DFT results

Bi1 In5 Mg2 [Pbam] by DFT (r2SCAN) -> size of the Bi NMR quadrupolar coupling CQ 381 MHz, highest Bi NQR frequency 62.7 MHz
As1 Ga1 La1 Ni2 [P4/nmm] by DFT (r2SCAN) -> number of electrons in occupied 4p states per As atom 3.8, DOS-weighted average of E − EF over occupied As 4p states -3.97 eV
La1 Mg1 Sn2 [P4/mmm] by DFT (r2SCAN) -> ΔHf -0.57 eV/atom
C5H5NO4S [P212121] by hybrid DFT (HSE06) -> calculated minimum direct band gap 5.17 eV, calculated band gap including spin-orbit coupling 5.17 eV
Nb4 Sb2 Si1 [I4/mcm] by DFT (r2SCAN) -> density of states at the Fermi energy 0.60 per eV per atom
Al1 Ga1 Mn2 [P4/mmm] by DFT (r2SCAN) (remark: metallic, and in good metals electrons carry most of the heat) -> ratio of bulk to shear moduli (K/G) 1.35, P-wave velocity VP 5.72 km s⁻¹, shear wave velocity 3.49 km s⁻¹, average speed of sound 3.85 km s⁻¹, Debye temperature 476 K, κL,min 1.2 W/mK
Ni4 Pt1 Y1 [F-43m] by DFT (r2SCAN) -> shortest Ni–Ni distance 2.39 Å, Ni–Pt nearest-neighbor distance 2.85 Å, Y–Ni nearest-neighbor distance 2.85 Å
Ga1 Ir5 Mg2 Si2 [P4/mbm] by DFT (r2SCAN) -> density of states at the Fermi level with spin-orbit coupling 0.31 per eV per atom
Fe2 Se4 V1 [Cm] by r2SCAN shifted to the HSE06 gap -> calculated energy difference ΔE (absorption onset minus band gap) 0.04 eV, threshold energy for direct absorption of 10 per micrometer 0.96 eV, direct absorption coefficient at 589 nm 42 per μm, η_max of an ideal 0.5 μm thick solar cell (direct transitions only) 23.6 %
As6 C1 Ca10 O27 [P1] by DFT (r2SCAN) -> effective electron mass at 9° to the ab-plane normal 0.48 m_e, effective electron mass along a direction 11° from [010] 0.52 m_e, conduction-band effective mass at 6° from the a axis 0.56 m_e
Cu1 Hf1 Na1 S3 [Cmcm] by DFT (r2SCAN) -> number of electrons in occupied 3d states per Cu atom 9.6, DOS-weighted average of E − E_VBM over occupied Cu 3d states -2.55 eV, number of electrons in occupied 5d states per Hf atom 2.7, number of electrons in occupied 3p states per S atom 4.8, DOS-weighted average of E − E_VBM over occupied S 3p states -3.50 eV
Na2 Np1 Te3 [C2/m] by r2SCAN+rVV10 -> magnitude of the Np spin magnetic moment with spin-orbit coupling 3.09 μB
iron dititanate [Cmcm] by r2SCAN+U -> avg. Bader charge (Fe) 1.52 e, avg. Bader charge (Ti) 2.38 e, avg. Bader charge (O) -1.26 e
C6H7N5O4S [P-1] by r2SCAN+rVV10 -> G 7.5 GPa, Young's modulus of elasticity 20.3 GPa, Poisson's ratio ν 0.35, crystal density 1.81 g/cm^3, bulk modulus 16.1 GPa, universal anisotropy index A^U 21
B2 TiPt [Pm-3m] by DFT (r2SCAN) -> interband ε2 at 0.5 eV 79, interband ε2 at 0.75 eV 57, interband ε2 at 1 eV 31, interband ε2 at 1.25 eV 16, interband ε2 at 1.5 eV 7.0, interband ε2 at 2 eV 4.8
Au1 Ga3 Ge2 La3 [P-62m] by DFT (r2SCAN) -> ΔHf -0.75 eV/atom